When an ordered monolayer of the phosphonic acid C6H7O3P (R-PO(OH)2 → RPO3H* + ½ H2, R = phenyl) on bare Ir(111) (3.93 molecules per nm², 2 per cell) is calculated with rev-vdW-DF2 (remark: this kind of calculation missed its lab check; such tilts were far too large), the mean polar angle of the tail axes w.r.t. the surface normal is 31 deg.
When GaP (F-43m) with Si on 3.12% of the P sites (7.7×10²⁰ cm⁻³) (periodic array of neutral dopants, at the undoped r2SCAN lattice, no spin-orbit coupling) is calculated with r2SCAN (remark: not checked against measurements), the p/N$_A$ is 1.
When the gas-phase dissociative ionization e⁻ + As(NEtMe)2(OH) → As(NEtMe)(OH) + NEtMe⁺ (rearranged) + 2 e⁻ is calculated with r²SCAN-D4//ωB97X-D3(BJ) (remark: not checked against measurements), the thermochemical threshold at 0 K is 7.66 eV.
We ran DD-r²SCAN on the Mg$_{\mathrm{Al}}$ defect in α-Al$_2$O$_3$ [R$\bar{3}$c, no. 167] (net spin 2 μB at charge +1 and 1 μB at charge 0) and found that its configuration coordinate displacement ΔQ for the +1/0 transition is 1.98 amu^½ Å and its ΔR$_{max}$ between charge states +1 and 0 is 0.23 angstrom.
We ran r²SCAN ΔSCF on Si$_{\mathrm{Hf}}$-Al$_{\mathrm{Si}}$ in HfO$_4$Si [I4$_1$/amd, no. 141] (charge -1, atom: Si with 5 O at 1.70 to 1.91 Å and 1 Si at 2.55 Å, part of the defect) (remark: such values missed their lab check; the frozen core may make Si's shifts 10 to 20% too large) and found that its Si 2p binding energy shift with respect to the pristine bulk is 1.78 eV, its initial-state Si 2p binding-energy shift with respect to the pristine crystal is 2.07 eV and its final-state contribution to the Si 2p core-level shift relative to the perfect crystal is -0.29 eV.
When diffusion of S along the Σ3 (112) symmetric tilt grain boundary with a [1$\bar{1}$0] tilt axis in bcc Mo is calculated with PBEsol (remark: the same calculation in r2SCAN missed its lab check), the energy of S in the substitutional position above its ground-state configuration there is 0.00 eV and the relative stability of the S interstitial/interstitialcy (energy above the lowest-energy S state there) is 1.07 eV.
When a Ga vacancy near the interface of Al2O3 on In0.5Ga0.5As(110) (5.0 Å into the In0.5Ga0.5As from interface 1, the upper (110) face of In0.5Ga0.5As against Al2O3, at a site bonded to 4 As) is calculated with TASK (remark: one site in one model; the defect moves or rebonds away from this site; not converged with the cell's size; the same calculation in HSE06 missed its lab check), the effective electron correlation energy, U_eff, of the defect in charge state 0 is -0.19 eV and the effective electron correlation energy, U_eff, of the defect in charge state -1 is -0.31 eV.
When a PKA on the P sublattice of GaP [F$\bar{4}$3m, no. 216] (bonded to 4 Ga, 144-atom cell at 0 K, kicked about 3° off [110], 33° from pointing at a bonded neighbour, on a line that passes 0.2 Å from the P atom 3.9 Å ahead, one trajectory after a recoil of 15.7 eV) is calculated with PBEsol on r²SCAN geometries (remark: not checked against measurements), the E$_{stored}$ (relaxed defect configuration) is 3.74 eV.
We ran RPBE on rev-vdW-DF2 geometries on Hf adatom on free-standing O-doped 1H-TaS$_2$ monolayer (one upper-face S replaced by O) (remark: the same calculation in r2SCAN+rVV10 missed its lab check) and found that its E$_b$ at the lowest-energy site, relative to the free atom (positive = bound) is 6.80 eV, its ΔE$_{TS}$ for atom permeation, referenced to the gas-phase atom is -3.92 eV, its most favorable site energy, adatom on the perfect sheet as reference is -0.50 eV and its energy difference between the penetration transition state and an adatom on the pristine sheet, positive if the transition state is higher is 2.38 eV.
We ran ωB97M-V/SMD//B3LYP-D4 on the cleavage by F⁻ with NH$_4$⁺ of the Si–O bond of Si(NH$_2$)$_3$–OSiH$_3$, a silicon oxynitride cluster, in aqueous medium (3 further explicit waters, etchant at 1 mol/L, its parts already together, associative path) (remark: this method missed its lab check) and found that its relative electronic energy of the pre-reactive complex (separated reactants set to zero) is -36.3 kJ/mol, its electronic energy ΔE of transition state 1 (hydrogen transfer and Si–O bond formation) referenced to the free reactants is -6.6 kJ/mol, its electronic energy change from the separated reactants to the first intermediate (adduct) is -74.8 kJ/mol, its ΔE(TS2, H transfer) relative to separated reactants is -50.6 kJ/mol, its electronic energy of the addition intermediate Int2 relative to the separated-reactant asymptote is -94.2 kJ/mol and its electronic energy at the third saddle point (forming Si···F bond) with the separated reactants taken as zero is -52.4 kJ/mol.
We ran r²SCAN molecular dynamics on one impact of a neutral 25 eV Ar atom on low-quartz SiO$_2$(0001) with 2.8 HCl per nm² in addition to 9.7 geminal silanols per nm² (incident along the normal, on a line that passes 1.88 Å from Cl 2.1 Å above the top and 0.48 Å from H 0.6 Å above the top, slab at 0 K) (remark: not checked against measurements; the total energy wasn't well conserved; one trajectory, not a mean) and found that its kinetic energy E$_k$ of Ar after scattering from the surface is 0.79 eV, its kinetic energy of reflected argon normalised to its impact energy (E/E$_0$) is 3.2 %, its kinetic energy of the HCl (loose before the impact) ejected from the front (the lower of its 2 distinct values) is 0.43 eV, its kinetic energy of the HCl (loose before the impact) ejected from the front (the higher of its 2 distinct values) is 1.52 eV, its rotational and vibrational kinetic energy of the HCl (loose before the impact) ejected from the front (as it comes clear, the lower of its 2 distinct values) is 0.05 eV and its rotational and vibrational kinetic energy of the HCl (loose before the impact) ejected from the front (as it comes clear, the higher of its 2 distinct values) is 0.35 eV.
When the gas-phase dissociative electron attachment e⁻ + Ru(NH2)(hfac)(CO)2 → Ru(NH2)(CO)2 + hfac⁻ (hfac: hexafluoroacetylacetonato) is calculated with ωB97M-V//ωB97X-D3(BJ) (remark: not checked against measurements), the thermochemical threshold at 0 K is -0.40 eV.